First-principles data

r2SCAN gives ZrRhSb [F-43m] an energy of formation of -1.14 eV per atom.
TM predicts that Na$_{2}$InGaTe$_{4}$ [I$\bar{4}$2m, #121] has an energy of formation of -0.51 eV per atom.
SCAN predicts that SrMg$_{2}$As$_{2}$ [I4/mmm, #139] has an energy of formation of -0.98 eV per atom.
PET-MAD-S 1.6 (machine-learned potential) gives Na$_{2}$InGaS$_{4}$ [I$\bar{4}$2m, #121] an energy of formation of -1.09 eV per atom.
r²SCAN+rVV10 gives orthorhombic NaAcPb2Se2S2 [Imm2, orthorhombic] an energy of formation of -1.40 eV per atom.
RPA@r²SCAN gives TaFe$_{2}$In [Fm$\bar{3}$m, #225] an energy of formation of -0.02 eV per atom.
PBEsol predicts that VWB$_{4}$ [Immm, #71] has an energy of formation of -0.48 eV per atom.
r2SCAN gives LuCoZn [Imma, #74] an energy of formation of -0.21 eV per atom.
r²SCAN+rVV10 gives Hf$_{3}$S$_{4}$Te$_{2}$ [P$\bar{3}$m1, #164] an energy of formation of -1.56 eV per atom.
rev-vdW-DF2 gives RuRh2Al4 [Cmmm] an energy of formation of -0.77 eV per atom.
LDA predicts that Cu$_{3}$VS$_{2}$Te$_{2}$ [Cmm2, #35] (remark: doubtful: it includes the strain energy of another functional's geometry) has an energy of formation of -0.42 eV per atom.
BEEF-vdW predicts that FrKI$_{2}$ [R$\bar{3}$m, #166] has an energy of formation of -1.70 eV per atom.
LDA predicts that L12 TiNi$_{3}$ has an energy of formation of -0.53 eV per atom. In the lab, TiNi3 (DO24, P63/mmc) shows a formation enthalpy of -140 kJ/mol.
MS2 predicts that LiTaF6 [Fm-3m] has an energy of formation of -3.11 eV per atom.
LDA predicts that Ca$_{2}$Zn$_{4}$B$_{4}$ON [Cmmm, #65] (remark: doubtful: it includes the strain energy of another functional's geometry) has an energy of formation of -0.55 eV per atom.
LDA gives IrRh$_{2}$Pt [I4/mmm, #139] (remark: doubtful: it includes the strain energy of another functional's geometry) an energy of formation of 0.00 eV per atom.
r²SCAN+SOC predicts that LuPdCuSn [F-43m] has an energy of formation of -0.63 eV per atom.
HSE06+D3(BJ) gives Sc$_{3}$VO$_{4}$Cl$_{4}$ [Fmm2, #42] (remark: doubtful: it includes the strain energy of another functional's geometry) an energy of formation of -3.00 eV per atom.
r2SCAN predicts that YAg$_{5}$As [P4/mmm, #123] has an energy of formation of 0.02 eV per atom.
MACE-MPA-0 (machine-learned potential) gives Ga$_{2}$SbSe [P4/mmm, #123] an energy of formation of -0.19 eV per atom.
r²SCAN+rVV10 predicts that ZrVO$_{4}$ [Pc, #7] has an energy of formation of -3.21 eV per atom.
r2SCAN gives MnPt$_{5}$Fe$_{2}$ [I4/mmm, #139] (remark: not the ground state) an energy of formation of -0.37 eV per atom.
LDA gives Pt$_{5}$Ag [P4/mmm, #123] (remark: doubtful: it includes the strain energy of another functional's geometry) an energy of formation of 0.03 eV per atom.
r2SCAN gives Rh$_{3}$PdGa$_{2}$ [P$\bar{3}$m1, #164] an energy of formation of -0.49 eV per atom.
LDA gives GaPS2TeSe [P1] an energy of formation of -0.29 eV per atom.
r²SCAN+D3(BJ) gives ZnSe2C2O6F6 [R-3] an energy of formation of -1.21 eV per atom.
PBEsol gives Hf4AlPb [I422] an energy of formation of -0.16 eV per atom.
PET-OMAD-S (machine-learned potential) gives MgCuAl [Cmcm, #63] an energy of formation of -0.15 eV per atom.
SevenNet-0 (machine-learned potential) predicts that RuMo$_{5}$Al$_{2}$ [P$\bar{4}$m2, #115] has an energy of formation of -0.29 eV per atom.
PBEsol gives Sr2Mg2Pd2SnGe3 [C2] an energy of formation of -0.61 eV per atom.
vdW-DF3-opt2 predicts that chalcopyrite copper gallium disulfide (remark: doubtful: it includes the strain energy of another functional's geometry) has an energy of formation of -0.67 eV per atom.
PBEsol predicts that CoPt$_{5}$Ni$_{2}$ [I4/mmm, #139] has an energy of formation of -0.05 eV per atom.